Calculated properties

β-Ga2O3 in C2/m, C on O's site next to Zn on Ga's site, charge +3, at a 4-fold site of Ga and a 3-fold site of O, C1 symmetry, local vibrational mode: the 3rd highest of 3, mostly of atoms other than the defect's C by RPBE at r2SCAN's lattice (remark: its lab check passed, but had no case like this) -> wave number within the harmonic approximation 1032 cm-1
2H-AlN, Al interstitial (Al_{i}), charge +1, Cs symmetry, local vibrational mode: the only one, mostly of atoms other than the defect's Al by r²SCAN (remark: may lie within the host's longitudinal optical band) -> wave number within the harmonic approximation 913 cm-1, ω_harm (72-site cell) 903 cm-1
otherwise H-covered Si(001)-2×1, band of the umbrella of SiH3 bonded to Ge (one mode per cell) at the reacting site after the step SiH4(g) → SiH3* + H* (at the two atoms of one dimer (bare Si and bare Ge)), 2.4 nm² cell by PBEsol (remark: the product may have lower forms) -> wave number (harmonic) 801 cm-1
H-terminated Ge(100)-(2×1) (one H per dimer atom), gain peak (mostly the antisymmetric C-H stretch of CH2 bonded to C and N) in the infrared difference spectrum (after less before, reacting groups only, field normal to the surface, 20 cm-1 line width) of the step Ge-H* + Hf(NEtMe)4 → Ge-Hf(NEtMe)3* + HNEtMe, 1.3 nm² cell by r2SCAN+rVV10 (remark: the product may have lower forms) -> wave number (harmonic) 2945 cm-1
monoclinic ZrO2, N interstitial (N_{i}), charge +2, C1 symmetry, local vibrational mode: the 2nd highest of 2, an asymmetric O-N-O stretch by HSE06 at r2SCAN's lattice (remark: its lab check passed, but had no case like this) -> wave number within the harmonic approximation 1029 cm-1
a-SiO2 (4.1 OH/nm²), band of the symmetric C-H stretch of CH3 bonded to N (2 modes per cell) at the reacting site after the step O-H* + O-Hf(C5H5)(NMe2)2* → (O)2Hf(C5H5)(NMe2)* + HNMe2 (earlier: HfCp(NMe2)3 binds at O-H and loses NMe2 as HNMe2), 1.5 nm² cell by r2SCAN+rVV10 (remark: such values missed their lab check in r2SCAN+rVV10; one small patch, and a learned potential made the glass; the product may have lower forms) -> intensity-weighted mean harmonic frequency 2953 cm-1, Morse-corrected vibrational frequency 2820 cm-1, harmonic freq. (deuterated, H → D) 2122 cm-1
wurtzite GaN in P63mc, Si on Ga's site next to interstitial H, charge 0, Cs symmetry, local vibrational mode: the 9th highest of 11, in a phonon gap by r²SCAN (remark: its lab check passed, but had no case like this) -> wave number within the harmonic approximation 409 cm-1, ω_harm (defect ²⁸Si → ³⁰Si) 403 cm-1
zircon-type HfSiO4, H–P complex (H_{i}–P_{Si}), charge 0, Cs symmetry, local vibrational mode: the highest of 6, mainly a stretch of P-H by PBEsol at r2SCAN's lattice (remark: rough, as the stretch pulls hard on its neighbours) -> wave number within the harmonic approximation 2506 cm-1
cubic diamond (C), H–Al complex (H_{i}–Al_{C}), charge 0, Cs symmetry, local vibrational mode: the 2nd highest of 2 by RPBE at r2SCAN's lattice -> wave number within the harmonic approximation 2128 cm-1
hydroxylated monoclinic HfO2(-111), with 2.3 terminal OH and 2.3 bridging OH per nm², band of the O-H stretch of OH bonded to two Hf (one mode per cell) at the reacting site after the step O-H* + HfCl4 → O-HfCl3* + HCl, 1.3 nm² cell by r2SCAN+rVV10 (remark: such values missed their lab check in r2SCAN+rVV10; the product may have lower forms) -> wave number (harmonic) 3787 cm-1, Morse-corrected vibrational frequency 3598 cm-1, harmonic freq. (deuterated, H → D) 2757 cm-1
adsorbate-free Ru(0001), band of the antisymmetric Ru-S stretch of S bonded to C and three Ru (one mode per cell) at the reacting site after the step EtSH → SEt* + H* (EtSH dissociates at a bond to H), 1.0 nm² cell by r2SCAN+rVV10 (remark: such values missed their lab check in r2SCAN+rVV10; the product may have lower forms) -> wave number (harmonic) 308 cm-1, harmonic freq. (deuterated, H → D) 303 cm-1
gaseous InFBr⁻, singlet, anion of: bromofluoroindium by ωB97X-D3(BJ) -> harmonic wavenumber of normal mode 1 of 3 in order of increasing frequency 104 cm-1, harmonic wavenumber of normal mode 2 of 3 in order of increasing frequency 168 cm-1, harmonic wavenumber of normal mode 3 of 3 in order of increasing frequency 437 cm-1
InGaZnO4 in P2/m, vacancy of In next to interstitial H, Ga and Zn ordered in rows, charge -2, Cs symmetry, local vibrational mode: the highest of 3, mainly a stretch of O-H by RPBE at r2SCAN's lattice -> wave number within the harmonic approximation 3522 cm-1
hydroxylated α-Al2O3(0001), with 15.3 bridging OH per nm², band of the antisymmetric Hf-O stretch of O bonded to two Al and Hf (mixed with the skeletal bend at Al bonded to six O; one mode per cell) at the reacting site after the step O-H* + O-HfCl3* → (O)2HfCl2* + HCl (earlier: HfCl4 binds at O-H and loses Cl as HCl), 1.4 nm² cell by PBEsol (remark: such values missed their lab check in r2SCAN+rVV10; the product may have lower forms; less sure, as it couples to atoms that were held) -> wave number (harmonic) 752 cm-1
4H-SiC, vacancy–C complex (V_{Si}–C_{Si}), 4H polytype, charge -1, Cs symmetry, local vibrational mode: the 2nd highest of 3, in a phonon gap by RPBE at r2SCAN's lattice (remark: its lab check passed, but had no case like this; the ground state's spin is unsure) -> wave number within the harmonic approximation 698 cm-1
H-covered In0.5Ga0.5P(001)-2×2, band of the rock of PH2 bonded to P (one mode per cell) at the reacting site after the step PH3(g) + H* → PH2* + H2(g) (at a surface P atom; with one H on each dimer), 1.3 nm² cell by r2SCAN+rVV10 (remark: the product may have lower forms) -> wave number (harmonic) 747 cm-1, harmonic freq. (deuterated, H → D) 544 cm-1
gaseous MoO2Br⁻, triplet, anion of: bromodioxomolybdenum by ωB97X-D3(BJ) (remark: a ground state's spin is unsure) -> harmonic wavenumber of normal mode 1 of 6 in order of increasing frequency 119 cm-1, harmonic wavenumber of normal mode 2 of 6 in order of increasing frequency 126 cm-1, harmonic wavenumber of normal mode 3 of 6 in order of increasing frequency 209 cm-1, harmonic wavenumber of normal mode 4 of 6 in order of increasing frequency 332 cm-1, harmonic wavenumber of normal mode 5 of 6 in order of increasing frequency 913 cm-1, harmonic wavenumber of normal mode 6 of 6 in order of increasing frequency 985 cm-1
beta-Si3N4 in No. 176, Si–Hf complex (Si_{N}–Hf_{Si}), charge +4, Cs symmetry, local vibrational mode: the highest of 4 found about its light atoms, mainly a stretch of N-Si by HSE06 at r2SCAN's lattice (remark: further local modes may be missing; may lie within the host's longitudinal optical band) -> wave number within the harmonic approximation 1153 cm-1
Si0.25Ge0.75(001)-2×1:H (termination intact outside the reaction site), band of the antisymmetric deformation of GeH3 bonded to Si (4 modes per cell) at the reacting site after the step Ge2H6(g) → GeH3* + GeH3* (at the two atoms of one dimer (bare Si and bare Si)), 2.5 nm² cell by PBEsol (remark: the product may have lower forms) -> intensity-weighted mean harmonic frequency 842 cm-1
c-In2O3, C-on-O substitution (C_{O}), charge +2, C1 symmetry, local vibrational mode: the 3rd highest of 3 by RPBE at r2SCAN's lattice (remark: its lab check passed, but had no case like this) -> wave number within the harmonic approximation 815 cm-1
gaseous SnH2Cl, name: chlorodihydridotin by ωB97X-D3(BJ) -> harmonic wavenumber of normal mode 1 of 6 in order of increasing frequency 378 cm-1, harmonic wavenumber of normal mode 2 of 6 in order of increasing frequency 495 cm-1, harmonic wavenumber of normal mode 3 of 6 in order of increasing frequency 576 cm-1, harmonic wavenumber of normal mode 4 of 6 in order of increasing frequency 701 cm-1, harmonic wavenumber of normal mode 5 of 6 in order of increasing frequency 1888 cm-1, harmonic wavenumber of normal mode 6 of 6 in order of increasing frequency 1924 cm-1
gaseous WF3, name: tungsten trifluoride by ωB97X-D3(BJ) (remark: a ground state's spin is unsure) -> harmonic wavenumber of normal mode 1 of 6 in order of increasing frequency 143 cm-1, harmonic wavenumber of normal mode 2 of 6 in order of increasing frequency 156 cm-1, harmonic wavenumber of normal mode 3 of 6 in order of increasing frequency 157 cm-1, harmonic wavenumber of normal mode 4 of 6 in order of increasing frequency 682 cm-1, harmonic wavenumber of normal mode 5 of 6 in order of increasing frequency 682 cm-1, harmonic wavenumber of normal mode 6 of 6 in order of increasing frequency 690 cm-1
gaseous BF2I, name: difluoroiodoborane by ωB97X-D3(BJ) -> harmonic wavenumber of normal mode 1 of 6 in order of increasing frequency 259 cm-1, harmonic wavenumber of normal mode 2 of 6 in order of increasing frequency 310 cm-1, harmonic wavenumber of normal mode 3 of 6 in order of increasing frequency 536 cm-1, harmonic wavenumber of normal mode 4 of 6 in order of increasing frequency 605 cm-1, harmonic wavenumber of normal mode 5 of 6 in order of increasing frequency 1206 cm-1, harmonic wavenumber of normal mode 6 of 6 in order of increasing frequency 1433 cm-1
gaseous PH2I, name: iodophosphine by ωB97X-D3(BJ) -> harmonic wavenumber of normal mode 1 of 6 in order of increasing frequency 374 cm-1, harmonic wavenumber of normal mode 2 of 6 in order of increasing frequency 784 cm-1, harmonic wavenumber of normal mode 3 of 6 in order of increasing frequency 792 cm-1, harmonic wavenumber of normal mode 4 of 6 in order of increasing frequency 1132 cm-1, harmonic wavenumber of normal mode 5 of 6 in order of increasing frequency 2455 cm-1, harmonic wavenumber of normal mode 6 of 6 in order of increasing frequency 2462 cm-1